{"compound": "a Ge dangling bond (backed by two Si and one Ge) near the interface of SiO2 on relaxed Si0.5Ge0.5(001)", "system": "0.9 Å into the Si0.5Ge0.5 from interface 1, total charge -1, reaction: Ge-H + H in a bond of the channel → bare Ge + H2", "method": "HISS", "remark": "one path at one site in one model; the bonds that change differ from those named; the same calculation in HSE06 missed its lab check", "energy of the initial state relative to the neutral dangling bond alone, H2 in the gas and an electron at the conduction edge of Si0.5Ge0.5 [eV]": -0.23, "energy of the transition state relative to the neutral dangling bond alone, H2 in the gas and an electron at the conduction edge of Si0.5Ge0.5 [eV]": 0.36, "energy of the final state relative to the neutral dangling bond alone, H2 in the gas and an electron at the conduction edge of Si0.5Ge0.5 [eV]": -0.07}